GeTaS4 [P21/m] was studied in r²SCAN+rVV10, where its V/N equals 21.6 A^3/atom.